Calculations on tetragonal CsRbBr₂F₂ [I4mm, No. 107] (at 4 GPa) with r²SCAN+D3(BJ) yield a volume of 24.9 Å³/atom.
With DFT (PBEsol), we obtain for hexagonal BiCuO₂ [P6₃/mmc, No. 194] (on the lattice of YCuO2) (remark: without LO-TO splitting) a highest zone-center phonon of 802 cm-1.
With r2SCAN meta-GGA, we obtain for trigonal BaIrPdO₆ [P312, No. 149] a largest spin moment on one atom of 1.214 μB.
With vdW-DF-cx, we obtain for tetragonal CaGa₃Al₄ [P4/mmm, No. 123] a volume of 19.8 Å³/atom.
Calculations on tetragonal LiH₄WNS₄ [I4̄, No. 82] with MACE-MPA-0+D3(BJ) (machine-learned potential) yield a formation energy of -0.66 eV/atom.
Calculations on cubic TiRu₂In [Fm3̄m, No. 225] with DFT (PBEsol) yield a volume of 15.2 Å³/atom.
With DFT (PBEsol), we obtain for hexagonal Mg₃Pt₂ZnGa₃ [P6̄2m, No. 189] a density of states within about 0.2 eV of the Fermi level of 0.281 states/eV per atom.
With DFT-LDA, we obtain for tetragonal Hg₂SnSiBi₄ [I4̄, No. 82] (remark: doubtful: it includes the strain energy of another functional's geometry) a formation energy of 0.20 eV/atom.
Calculations on trigonal Ta₄V₂C₃ [P3m1, No. 156] with PET-OMAD-S (machine-learned potential) yield a volume of 12.6 Å³/atom.
With GW (G0W0 from r²SCAN), we obtain for Ba2SnGeO6 [P21] a theoretical band gap of 4.92 eV.
With HISS, we obtain for ZnPbP2 [I-42d] (+1% biaxial strain in the (001) plane) a theoretical band gap of 0.93 eV.
With optB86b-vdW, we obtain for tetragonal Cd₂SSe [P4̄m2, No. 115] a theoretical smallest direct gap of 0.655 eV.
Calculations on monoclinic MgHgSn₂As₂P₂ [C2, No. 5] with DFT (PBEsol) yield a shear modulus (Hill average) of 24.86 GPa, a Young's modulus (Hill average) of 65.14 GPa, a highest zone-centre vibration of the computed cell of 345.2 cm⁻¹, an energy of mixing from MgHgSn2As4 and MgHgSn2P4 in the I-4 structure of 2.723 meV/atom, a Poisson's ratio (Hill average) of 0.310 and a longitudinal speed of sound in a polycrystal of 4.117 km/s.
Calculations on hexagonal BaPd₂Al₃ [P6/mmm, No. 191] with DFT (PBEsol) yield a theoretical band gap of 0.00 eV.
Calculations on orthorhombic LaCuGa₂Al [Imm2, No. 44] with r2SCAN meta-GGA yield a resistivity at 300 K of 16.9 μΩ cm.
Calculations on tetragonal YSc₃Pd₄ [P4/mmm, No. 123] with DFT (PBEsol) yield a resistivity from phonons at 300 K (in the basal plane) of 14.51 μΩ cm, a resistivity from phonons at 300 K (along c) of 15.42 μΩ cm, an electron-phonon coupling constant λ of 0.426 and an electrons' mean free path at 300 K of 6.152 nm.